DFT results

Hf₂RhNiCu₂Al₂ (P4̄m2) by r2SCAN-L -> mean density of states in a window of roughly ±0.4 eV centred on EF 0.510 states/eV per atom
L10 NiFe, arsenic substitutional on iron, on 1 of 16 sublattice sites by DFT-PBEsol -> mean density of states in a window of roughly ±0.4 eV centred on EF 0.803 states/eV per atom, electron spin polarization in an energy window around EF -29.01 %, total spin moment per cell 47.38 Bohr magnetons, highest spin magnetic moment among all atomic sites 2.590 Bohr magnetons
L12 Ni₃Fe, beryllium substitutional on nickel, on 1 of 24 sublattice sites by DFT-PBEsol (remark: doubtful) -> total spin moment per cell 37.41 Bohr magnetons
(112̄0) In₂Al₃P₃Sb₂ surface (R3m), 4.2 Å slab by DFT (LDA) (remark: doubtful: it includes the strain energy of another functional's geometry) -> surface energy per unit area 0.55 J/m2
La5Si3O (Fmmm), N substituting for O, 1 in 4 by DFT (r2SCAN) (remark: doubtful: the cells may differ in a second way, such as a distortion that only some of them made, so their differences needn't come from the stated change) -> mean density of states in a window of roughly ±0.4 eV centred on EF 0.744 states/eV per atom
(010) LiAuP₂ surface (C2/m), 4.8 Å slab by TM (remark: doubtful: it includes the strain energy of another functional's geometry) -> surface energy per unit area 0.50 J/m2
Ca₂Sb₂O₇ (Fd3̄m), germanium substitutional on antimony, on 1 of 8 sublattice sites by hybrid DFT (HSE06) (remark: doubtful: it includes the strain energy of another functional's geometry) -> substitutional energy 0.83 eV
Hf3Zr2CN4 (I4mm) by PET-OMat-S (machine-learned potential) -> compression modulus 240 GPa